Computed values

Crystal	Space group	System	Theory	Remark	Result
hexagonal La$_2$O$_3$	-	point defect Sb$_{\mathrm{La}}$, charge -1, spin 1/2, about Cs symmetry, nucleus: O with 5 La at 2.43 to 2.82 Å, 2.8 Å from the atom with the most spin	DD-PBE0 on HSE06 geometries	this charge is never the stable one	isotropic ¹⁷O hyperfine constant A$_{iso}$ -20.2 MHz; anisotropic ¹⁷O hyperfine coupling constant b (A∥ = a + 2b) -7.37 MHz; site spin magnetisation (Voronoi-cell integration) 0.064 electrons
HfO2	Pca21	Ta on Hf's site next to Zr on Hf's site, charge 0, spin 1/2, about C1 symmetry, nucleus: O with 3 Hf at 2.12 to 2.24 Å and 1 Ta at 2.13 Å, 2.13 Å from the atom with the most spin	r2SCAN on HSE06 geometries	the electron may be partly the host's own; in a test radical the isotropic part was over 25% off the all-electron value	isotropic ¹⁷O hyperfine constant A$_{iso}$ -2.98 MHz; anisotropic ¹⁷O hyperfine coupling constant b (A∥ = a + 2b) -4.32 MHz
alpha-Al$_2$O$_3$	-	Mg$_{\mathrm{Al}}$–Y$_{\mathrm{Al}}$, charge 0, spin 1/2, about C1 symmetry, nucleus: O with 3 Al at 1.87 to 1.97 Å and 1 Mg at 2.30 Å, with the most spin	r2SCAN on HSE06 geometries	in a test radical the isotropic part was over 25% off the all-electron value	isotropic ¹⁷O hyperfine constant A$_{iso}$ -77.4 MHz; anisotropic ¹⁷O hyperfine coupling constant b (A∥ = a + 2b) -86.6 MHz
rock-salt MgO	-	vanadium substituting for magnesium, charge +2, spin 1/2, about D4h symmetry, nucleus: O with 6 Mg at 2.06 to 2.12 Å, 4.68 Å from the atom with the most spin, mean of 8 alike	r2SCAN on HSE06 geometries	in a test radical the isotropic part was over 25% off the all-electron value	isotropic ¹⁷O hyperfine constant A$_{iso}$ -0.35 MHz; anisotropic ¹⁷O hyperfine coupling constant b (A∥ = a + 2b) -0.20 MHz
baddeleyite (ZrO$_2$)	-	Nb$_{\mathrm{Zr}}$–V$_{\mathrm{O}}$, charge 0, spin 1/2, on the O site with 4 Zr at a mean 2.21 Å, about C1 symmetry, nucleus: O with 1 Nb at 2.04 Å and 2 Zr at 2.07 to 2.14 Å, 2.04 Å from the atom with the most spin	r2SCAN on HSE06 geometries	in a test radical the isotropic part was over 25% off the all-electron value	isotropic ¹⁷O hyperfine constant A$_{iso}$ -3.10 MHz; anisotropic ¹⁷O hyperfine coupling constant b (A∥ = a + 2b) -4.39 MHz
anatase TiO$_2$	-	vanadium substituting for titanium, charge -1, spin 1, about C2v symmetry, nucleus: O with 2 Ti at 1.88 to 1.95 Å and 1 V at 1.97 Å, 1.97 Å from the atom with the most spin, mean of 2 alike	r2SCAN on HSE06 geometries	in a test radical the isotropic part was over 25% off the all-electron value	isotropic ¹⁷O hyperfine constant A$_{iso}$ 4.14 MHz; anisotropic ¹⁷O hyperfine coupling constant b (A∥ = a + 2b) -0.25 MHz
bixbyite In$_2$O$_3$	Ia-3	Mo$_{\mathrm{In}}$–N$_{\mathrm{O}}$, charge +1, spin 1/2, on the In site with 6 O at a mean 2.19 Å, about C1 symmetry, nucleus: O with 1 Mo at 2.00 Å and 3 In at 2.27 Å, 2.0 Å from the atom with the most spin	DD-PBE0 on HSE06 geometries	-	isotropic ¹⁷O hyperfine constant A$_{iso}$ -2.65 MHz; anisotropic ¹⁷O hyperfine coupling constant b (A∥ = a + 2b) -6.09 MHz; ¹⁷O NQCC 2.06 MHz; site spin magnetisation (Voronoi-cell integration) 0.048 electrons
ZrHfO$_4$	Pc	La$_{\mathrm{Hf}}$–Y$_{\mathrm{Hf}}$, polar orthorhombic phase, Hf and Zr in alternate (001) planes, charge -1, spin 1/2, about C1 symmetry, nucleus: O with 1 Zr at 2.07 Å, 1 O at 2.13 Å, 1 Y at 2.22 Å and 1 La at 2.29 Å, with the most spin	r2SCAN on HSE06 geometries	this charge is never the stable one; in a test radical the isotropic part was over 25% off the all-electron value	isotropic ¹⁷O hyperfine constant A$_{iso}$ -81.5 MHz; anisotropic ¹⁷O hyperfine coupling constant b (A∥ = a + 2b) -82.6 MHz